Simulation summary

Ti3AlN (P4/mbm) by r²SCAN → average DOS within approximately ±0.4 eV of the Fermi level 0.790 states/eV per atom
NaAlSnO4 (I-4, No. 82) by GGA-PBEsol (remark: doubtful) → hole effective mass (harmonic mean over directions) 4.899 m_e
SrPbNb2O8 (C2/m) by GGA-PBEsol → wavenumber of the lowest-lying optical phonon at the Brillouin zone centre (negative if imaginary) 64.02 cm^-1, orientationally averaged electronic relative permittivity εr,∞ 3.777, mean long-wavelength refractive index 1.943
Pd2Cu2Sn (I4mm, No. 107) by HISS → calculated band gap 0.00 eV